r²SCAN run on melt-quenched amorphous InGaZnO4 (quench rate 270 K/ps), O atom (bonded to 3 In and 1 Zn at 2.06 to 2.19 Å), pristine structure from quench run 3 (remark: such values missed their lab check; a learned potential made the glass) finished: quadrupole coupling C_Q of ¹⁷O = 3.30 MHz, field-gradient asymmetry η = 0.19